First-principles data

With r2SCAN molecular dynamics, we obtain for the recoil ejection of HfF5 from the surface of initially bare amorphous HfO2 surface with O replaced by 2 F (7.5 per nm²) (outward-normal kick to the whole HfF5 group incl. shared ligands, 2 Hf-F and 4 F-Hf bonds to the surface, Hf 1.82 Å below the highest atom, 1.19 nm² cell, 0 K, single trajectory at 16.5 eV recoil) (remark: may be off, as the trajectory didn't conserve energy well; a learned potential made the glass) a gain in potential energy (at 15.78 fs) of 1.88 eV, a gain in potential energy (at 31.91 fs) of 3.56 eV, a gain in potential energy (at 50.57 fs) of 4.69 eV, a gain in potential energy (at 73.06 fs) of 6.41 eV, a gain in potential energy (at 95.57 fs) of 7.59 eV and a gain in potential energy (at 118.37 fs) of 7.87 eV.